1. Cs4RhO4 (space group I4/m, #87), (100) slab, 4.3 Å thick: r²SCAN+D3(BJ) (remark: not the ground state) E_vac − E_CBM 1.1 eV
2. Mg3Ge2 (space group P4_32_12, #96), substitutional Ga impurity at the Ge site, 1 of 16 replaced: DFT-HSE06 DOS within ~0.4 eV of E_F 0.222 states/eV per atom
3. Mg2SeI2 (space group P-3m1, #164), atomically thin sheet, 3 layers thick: HISS+SOC theoretical electronic band gap 3.5 eV
4. Y3Pt (space group Pnma): DFT-r2SCAN mean atomic volume 28 Å3/atom
5. CaPd2In7 (space group I4/mmm), neutral In-on-Pd antisite, 30-atom cell: DFT-PBEsol DOS within ~0.4 eV of E_F 0.348 states/eV per atom
6. Sr2AsI (space group R-3m), Bi substituting for Sr, 1 in 14: BLYP total spin magnetic moment of the cell 0.998 μB, maximum spin magnetic moment on a single atom 0.198 μB
7. InGa3N3As (space group Cm, #8), (010) slab, 3.5 Å thick: HISS (remark: doubtful: it includes the strain energy of another functional's geometry) surface formation energy 0.3 J m-2
8. Ba3Ti2SnO9 (space group Cmm2, #35), neutral Sn-on-Ti antisite, vs. pure elements, 30 atoms/cell: DFT-r2SCAN formation energy E_f 4.8 eV